First-principles data

- LiGaS2 in Pmn21, neutral S vacancy (next to 3 Ga and 1 Li), 32-atom cell, from the pure elements: PET-OMat-S (machine-learned potential) formation enthalpy 2.8 eV
- ZnMgSiO4 in Imma, no. 74, neutral interstitial O, relative to the pure elements, supercell of 28 atoms: PBEsol formation enthalpy 1.5 eV
- BiSbSTe2, neutral Sb-on-Te antisite (next to 1 Bi and 2 Sb) in a sheet, 20-atom cell, from the pure elements: optB88-vdW (remark: doubtful: it includes the strain energy of another functional's geometry) formation enthalpy 1.2 eV
- K3ClI2 in C2/m, no. 12, neutral I vacancy, (11-20) biaxial strain ε = +2.4% (indexed on the ordered crystal's axes), 24 atoms per cell, elemental reference states: LDA formation enthalpy 4.1 eV
- AlSc3N4 in C2/m, no. 12, neutral Sc vacancy (site 1 of 2), relative to the pure elements, supercell of 32 atoms: PBE (remark: doubtful: it includes the strain energy of another functional's geometry) formation enthalpy 8.8 eV
- PtTiSi2 in Pm, no. 6, neutral Si antisite on the Pt site (next to 6 Si and 4 Ti), relative to the pure elements, supercell of 32 atoms: PBEsol formation enthalpy 1.9 eV
- HgCd5S6 in Pm, no. 6, neutral S vacancy (site 4 of 6), relative to the pure elements, supercell of 24 atoms: MACE-MPA-0 (machine-learned potential) formation enthalpy 2.0 eV
- Hg3Mg2STe4 in Cm, no. 8, neutral S antisite on the Te site (site 2 of 4), relative to the pure elements, supercell of 30 atoms: revPBE (remark: doubtful: it includes the strain energy of another functional's geometry) formation enthalpy -0.2 eV
- AgLiNa6S4 in P-1, no. 2, neutral Na vacancy (4-fold site), relative to the pure elements, supercell of 24 atoms: MACE-MPA-0 (machine-learned potential) formation enthalpy 2.3 eV
- ZnHg4Te5 in Cm, no. 8, neutral Hg vacancy (site 4 of 4), relative to the pure elements, supercell of 30 atoms: LDA (remark: doubtful) formation enthalpy 1.4 eV
- tungsten disulfide (WS2), neutral W vacancy in a sheet, 36-site supercell, μ_W at the W-rich limit: PBE formation enthalpy 6.5 eV
- Si3C in P3m1, no. 156, neutral interstitial C, 36-site supercell, μ_Si at the Si-rich limit: PBEsol formation enthalpy 1.0 eV